An O atom (bonded to 1 In and 2 Ga; 2.76 Å from the defect) at interstitial H (charge -1; as H on metal; nearest metals In at 1.8 Å, Ga at 2.7 Å, Zn at 2.9 Å, Ga at 2.9 Å and In at 2.9 Å) in a-InGaZnO4 model prepared by cooling at 3 K/ps was studied in HSE06 on r2SCAN geometries (remark: such values missed their lab check; a learned potential made the glass; usually not the lowest form at this charge; includes a lasting rearrangement of the glass), where its quadrupole coupling C_Q of ¹⁷O equals 5.22 MHz. An O atom (bonded to 2 In, 1 Ga and 1 Zn; 2.64 Å from the defect) at an O vacancy holding one H (charge +1; as H on metal; the missing O was bonded to 3 In and 1 Ga; nearest metals Ga at 1.7 Å, In at 2.3 Å, In at 2.6 Å, In at 2.7 Å and In at 3.3 Å) in amorphous In-Ga-Zn oxide (In:Ga:Zn = 3:1:1) was studied in LAK on r2SCAN geometries (remark: such values missed their lab check; a learned potential made the glass; the sign means little, as η is near 1), where its quadrupole coupling C_Q of ¹⁷O equals -1.15 MHz. Within r2SCAN meta-GGA, an O atom (bonded to 2 In and 1 Ga; 2.04 Å from the defect) at interstitial H (charge -1; as a hydroxyl; nearest metals Ga at 2.4 Å, In at 2.8 Å, In at 2.9 Å, In at 3.1 Å and Ga at 3.1 Å) in amorphous InGaZnO_x (In/Ga/Zn molar ratio 3/2/1) (remark: such values missed their lab check; a learned potential made the glass; metals trap two of the electrons, and in HSE06 such forms are almost never as stable as charge +1; includes a lasting rearrangement of the glass) is found to have a quadrupole coupling C_Q of ¹⁷O of 5.04 MHz and a field-gradient asymmetry η of 0.75. An O atom (bonded to 2 In, 1 Ga and 1 Zn; 3.36 Å from the defect) at interstitial H (charge +1; as a hydroxyl; nearest metals Zn at 2.3 Å, Zn at 2.3 Å, Zn at 2.5 Å, In at 2.6 Å and In at 2.7 Å) in amorphous InGaZnO_x (In/Ga/Zn molar ratio 3/1/2) was studied in LAK on r2SCAN geometries (remark: such values missed their lab check; a learned potential made the glass), where its quadrupole coupling C_Q of ¹⁷O equals -1.64 MHz. An O atom (bonded to 2 In and 1 Ga; 2.56 Å from the defect) at an O vacancy holding one H (charge +1; as H on metal; the missing O was bonded to 2 In and 2 Ga; nearest metals Ga at 2.0 Å, In at 2.1 Å, Ga at 2.3 Å, In at 2.7 Å and Ga at 3.3 Å) in a-InGaO (In:Ga = 3:1) was studied in HSE06 on r2SCAN geometries (remark: such values missed their lab check; a learned potential made the glass), where its quadrupole coupling C_Q of ¹⁷O equals 5.54 MHz. An O atom (bonded to 4 Zn; 3.68 Å from the defect) at an O vacancy (charge 0; the missing O was bonded to 1 In and 4 Zn; nearest metals Zn at 1.7 Å, Zn at 1.7 Å, In at 2.3 Å, Zn at 2.3 Å and Zn at 2.4 Å) in a-InZnO (In:Zn = 1:5) was studied in r2SCAN meta-GGA (remark: such values missed their lab check; a learned potential made the glass; it may ionize in a larger cell), where its quadrupole coupling C_Q of ¹⁷O equals 3.45 MHz and its field-gradient asymmetry η equals 0.61. An O atom (bonded to 1 In, 2 Ga and 1 Zn; 3.58 Å from the defect) at an O vacancy holding one H (charge +1; as H on metal; the missing O was bonded to 3 Ga and 1 Zn; nearest metals Ga at 1.8 Å, Ga at 2.2 Å, Ga at 2.3 Å, Zn at 2.3 Å and Ga at 2.9 Å) in amorphous InGaZnO_x (In/Ga/Zn molar ratio 1/3/2) was studied in r2SCAN meta-GGA (remark: such values missed their lab check; a learned potential made the glass), where its quadrupole coupling C_Q of ¹⁷O equals 2.97 MHz and its field-gradient asymmetry η equals 0.70. An O atom (bonded to 1 In, 1 Ga and 1 Zn; 3.20 Å from the defect) at an O vacancy (charge 0; the missing O was bonded to 2 In, 1 Ga and 1 Zn; nearest metals Zn at 1.5 Å, In at 1.9 Å, Ga at 2.5 Å, In at 2.6 Å and Zn at 3.1 Å) in amorphous InGaZnO_x (In/Ga/Zn molar ratio 2/1/2) was studied in LAK on r2SCAN geometries (remark: such values missed their lab check; a learned potential made the glass; the sign means little, as η is near 1), where its quadrupole coupling C_Q of ¹⁷O equals -3.71 MHz. An O atom (neighbours Ga at 1.88 Å (which has 5 O), Ga at 1.89 Å (4 O), Ga at 1.90 Å (4 O); 3.65 Å from the defect) at an O vacancy holding one H (charge +1; as H on metal; the missing O was bonded to 2 Ga and 1 Zn; nearest metals Ga at 1.9 Å, Ga at 2.0 Å, Ga at 3.2 Å, Ga at 3.3 Å and Zn at 3.5 Å) in a-GaZnO (Ga:Zn = 5:1) was studied in LAK on r2SCAN geometries (remark: such values missed their lab check; a learned potential made the glass), where its quadrupole coupling C_Q of ¹⁷O equals 4.36 MHz and its field-gradient asymmetry η equals 0.78. Within LAK on r2SCAN geometries, an O atom (bonded to 1 In and 2 Ga at 1.96 to 2.22 Å) in amorphous In-Ga-Zn oxide (In:Ga:Zn = 4:2:3) (defect-free, quenched sample 1) (remark: such values missed their lab check; a learned potential made the glass; the sign means little, as η is near 1) is found to have a quadrupole coupling C_Q of ¹⁷O of 3.23 MHz. Within r2SCAN meta-GGA, an O atom (bonded to 2 Ga and 1 Zn at 1.79 to 2.11 Å) in amorphous InGaZnO_x (In/Ga/Zn molar ratio 1/1/2) (defect-free, quenched sample 6) (remark: such values missed their lab check; a learned potential made the glass) is found to have a quadrupole coupling C_Q of ¹⁷O of -6.22 MHz and a field-gradient asymmetry η of 0.46. An O atom (bonded to 1 Ga and 2 Zn; 3.71 Å from the defect) at an O vacancy (charge 0; the missing O was bonded to 4 Zn; nearest metals Zn at 1.5 Å, Zn at 1.6 Å, Zn at 2.3 Å, Zn at 2.4 Å and Zn at 3.6 Å) in a-GaZnO (Ga:Zn = 1:5) was studied in HSE06 on r2SCAN geometries (remark: such values missed their lab check; a learned potential made the glass), where its quadrupole coupling C_Q of ¹⁷O equals 4.83 MHz. An O atom (bonded to 4 In; 3.41 Å from the defect) at an O vacancy holding one H (charge -1; as H on metal; the missing O was bonded to 3 In; nearest metals In at 2.1 Å, In at 2.2 Å, In at 2.3 Å, In at 2.6 Å and In at 3.6 Å) in amorphous InGaZnO_x (In/Ga/Zn molar ratio 10/1/1) was studied in HSE06 on r2SCAN geometries (remark: such values missed their lab check; a learned potential made the glass; it may ionize in a larger cell; metals trap two of the electrons, and in HSE06 such forms are almost never as stable as charge +1), where its quadrupole coupling C_Q of ¹⁷O equals 3.38 MHz. An O atom (bonded to 2 Ga and 1 Zn at 1.81 to 1.92 Å) in amorphous InGaZnO_x (In/Ga/Zn molar ratio 1/4/1) (defect-free, quenched sample 2) was studied in LAK on r2SCAN geometries (remark: such values missed their lab check; a learned potential made the glass), where its quadrupole coupling C_Q of ¹⁷O equals 4.51 MHz. Within r2SCAN meta-GGA, an O atom (bonded to 1 In and 2 Ga; 2.92 Å from the defect) at an O vacancy holding one H (charge -1; as H on metal; the missing O was bonded to 4 Ga; nearest metals Ga at 1.7 Å, Ga at 2.0 Å, Ga at 2.2 Å, Ga at 2.2 Å and Ga at 3.3 Å) in a-InGaO (In:Ga = 1:2) (remark: such values missed their lab check; a learned potential made the glass; it may ionize in a larger cell; metals trap two of the electrons, and in HSE06 such forms are almost never as stable as charge +1) is found to have a quadrupole coupling C_Q of ¹⁷O of 5.29 MHz and a field-gradient asymmetry η of 0.45. Within HSE06 on r2SCAN geometries, an O atom (bonded to 2 Ga; 3.08 Å from the defect) at an O vacancy (charge +2; the missing O was bonded to 4 Ga; nearest metals Ga at 2.1 Å, Ga at 2.2 Å, Ga at 2.3 Å, Ga at 2.4 Å and Ga at 3.3 Å) in amorphous Ga2O3 (a-Ga2O3) (remark: such values missed their lab check; a learned potential made the glass) is found to have a quadrupole coupling C_Q of ¹⁷O of 5.03 MHz.